Computed values

Mo_4 supported on bare W2N(001) with the tetragonal β-Mo2N structure, unreacted on the surface | PBEsol (remark: the same calculation in r2SCAN+rVV10 missed its lab check; rests on an intact structure that is metastable against reacting with the surface; the surface is metastable, as it has a lower form) | energy of the heaped or upright form less the flat-lying form 1.75 eV